Calculated properties

At the DFT (r2SCAN) level, intermetallic YPdAg (space group Cmcm, orthorhombic) shows an yttrium electric field gradient (Vzz) of -2.14 ×10²¹ V/m², an EFG asymmetry parameter η at the Y site of 0.37, a palladium electric field gradient (Vzz) of -7.25 ×10²¹ V/m², an EFG asymmetry parameter η at the Pd site of 0.07, a size of the Pd NMR quadrupolar coupling CQ of 116 MHz and a maximum palladium nuclear quadrupole resonance (NQR) frequency of 34.7 MHz.